First-principles data

[r²SCAN+rVV10] bare TiN(100) surface, MoCl5 adsorbed on a full inhibitor layer of benzotriazole (bound by benzotriazole → C6H4N3* + ½ H2; 5.0 per nm²), 1.78 nm² supercell (remark: not checked against measurements; its electronic state is in doubt; the adsorbed precursor is ionized, so this holds only at about one per cell): non-dissociative adsorption energy (negative if bound) = -1.25 eV
[rev-vdW-DF2//r²SCAN+rVV10] clean (0001) facet of Ru, p-toluidine adsorbed, 1.01 nm² supercell (remark: this method missed its lab check on desorption): non-dissociative adsorption energy (negative if bound) = -3.14 eV
[rev-vdW-DF2//r²SCAN+rVV10] amorphous Al₂O₃ with 7.2 OH/nm², MoOCl4 adsorbed on a full inhibitor layer of ethanol (bound by EtOH + OH* → C2H5O* + H2O; 5.4 per nm²), less one molecule per cell,, 1.11 nm² supercell (remark: not checked against measurements; one patch of a glass that a learned potential made; the slab has a lower form): non-dissociative adsorption energy (negative if bound) = -0.78 eV
[r²SCAN+rVV10] amorphous TiO₂ with 4.1 OH/nm², HfCl4 adsorbed on a full inhibitor layer of 3-hexyne (bound by hexyne + H* → C6H11*; 2.7 per nm²), 1.46 nm² supercell (remark: not checked against measurements; one patch of a glass that a learned potential made): non-dissociative adsorption energy (negative if bound) = -1.92 eV
[r²SCAN+rVV10] amorphous HfO2 with 6.7 OH per nm², tetrakis(dimethylamido)hafnium adsorbed on a full inhibitor layer of ethanethiol (bound by EtSH + OH* → C2H5S* + H2O; 3.3 per nm²), less one molecule per cell,, 1.19 nm² cell (remark: not checked against measurements; one patch of a glass that a learned potential made): non-dissociative adsorption energy (negative if bound) = -1.25 eV
[optB88-vdW//r²SCAN+rVV10] amorphous Si₃N₄ with 4.3 NH₂ and 4.3 NH per 100 Å² of surface, MoO2Cl2 adsorbed on a full inhibitor layer of benzoic acid (bound by PhCOOH + NH2* → C7H5O2* + NH3; 4.3 per nm²), less one molecule per cell,, 1.16 nm² supercell (remark: not checked against measurements; one patch of a glass that a learned potential made; the slab has a lower form): non-dissociative adsorption energy (negative if bound) = -0.76 eV
[r²SCAN+rVV10] bare Mo(110), Mo(CO)6 adsorbed on a full inhibitor layer of hexanethiol (bound by HexSH → C6H13* + S* + ½ H2; 2.6 per nm²), less one molecule per cell,, 1.54 nm² cell (remark: not checked against measurements; the adsorbed molecule has taken so much charge that it has all but reacted): non-dissociative adsorption energy (negative if bound) = -4.94 eV
[optB88-vdW//r²SCAN+rVV10] dried non-crystalline SiO₂ featuring exposed, strained Si sites and free OH groups at an areal density of 1.4 nm⁻², SiH3Cl adsorbed, 1.45 nm² supercell (remark: not checked against measurements; one patch of a glass that a learned potential made; the slab has a lower form): non-dissociative adsorption energy (negative if bound) = -0.56 eV
[optB88-vdW//r²SCAN+rVV10] bare Cu(111), bis(ethylcyclopentadienyl)ruthenium adsorbed on a full inhibitor layer of ethanethiol (bound by EtSH → C2H5S* + ½ H2; 6.1 per nm²), 1.48 nm² cell (remark: not checked against measurements): non-dissociative adsorption energy (negative if bound) = -0.63 eV
[r²SCAN+rVV10] Si(100)-(2×1):Cl with one Cl per dimer atom, (dimethylamino)trimethylsilane adsorbed, 1.18 nm² supercell (remark: not checked against measurements): non-dissociative adsorption energy (negative if bound) = -0.47 eV
[optB88-vdW//r²SCAN+rVV10] clean (110) facet of W, tetrakis(dimethylamido)hafnium adsorbed on a full inhibitor layer of trimethylamine (bound by NMe3 → C3H8N* + ½ H2; 3.4 per nm²), 1.48 nm² supercell (remark: not checked against measurements): non-dissociative adsorption energy (negative if bound) = -0.86 eV
[rev-vdW-DF2//r²SCAN+rVV10] clean (0001) facet of Co, HfI4 adsorbed, 0.84 nm² supercell (remark: this method missed its lab check on desorption): non-dissociative adsorption energy (negative if bound) = -4.01 eV
[rev-vdW-DF2//r²SCAN+rVV10] clean (111) facet of Pt, MoOF4 adsorbed, 1.07 nm² supercell (remark: this method missed its lab check on desorption; its electronic state is in doubt): non-dissociative adsorption energy (negative if bound) = -0.38 eV
[rev-vdW-DF2//r²SCAN+rVV10] amorphous WO₃ slab with a surface OH density of 4.1 per nm², modeling the native oxide on tungsten, butanethiol adsorbed, 1.46 nm² supercell (remark: not checked against measurements; one patch of a glass that a learned potential made): non-dissociative adsorption energy (negative if bound) = -0.82 eV
[optB88-vdW//r²SCAN+rVV10] Cu native-oxide surrogate, Cu₂O(100) with 5.6 bridging OH per square nanometer, bis(cyclopentadienyl)dihydridomolybdenum adsorbed, 1.43 nm² supercell (remark: not checked against measurements): non-dissociative adsorption energy (negative if bound) = -1.06 eV
[HSE06-D3(BJ)//r²SCAN+rVV10] Si0.5Ge0.5(100)-(2×1), with one H on each dimer atom, SiHCl3 adsorbed, 1.22 nm² cell (remark: not checked against measurements; one random arrangement of the alloy): non-dissociative adsorption energy (negative if bound) = -0.48 eV
[r²SCAN+rVV10] amorphous InGaZnO4 with 6.9 OH per nm², MoO2Cl2 adsorbed on a full inhibitor layer of (dimethylamino)trimethylsilane (bound by SiMe3(NMe2) + H* → SiC3H9* + C2H7N; 3.4 per nm²), less one molecule per cell,, 1.16 nm² cell (remark: not checked against measurements; one patch of a glass that a learned potential made; the slab has a lower form): non-dissociative adsorption energy (negative if bound) = -1.41 eV
[optB88-vdW//r²SCAN+rVV10] hydroxylated m-ZrO₂(-111) with 4.5 bridging OH/nm², MoO2Cl2 adsorbed on a full inhibitor layer of trimethoxy(propyl)silane (bound by Si(nPr)(OMe)3 + H* → SiC5H13O2* + CH4O; 2.3 per nm²), less one molecule per cell,, 1.33 nm² supercell (remark: not checked against measurements): non-dissociative adsorption energy (negative if bound) = -2.33 eV
[optB88-vdW//r²SCAN+rVV10] wurtzite CoO(0001) with 5.7 bridging OH per nm² (a model of cobalt's native oxide), bis(ethylcyclopentadienyl)ruthenium adsorbed on a full inhibitor layer of acetic acid (bound by AcOH + OH* → C2H3O2* + H2O; 5.7 per nm²), 1.40 nm² cell (remark: not checked against measurements; this method nearly closes the oxide's gap): non-dissociative adsorption energy (negative if bound) = -0.83 eV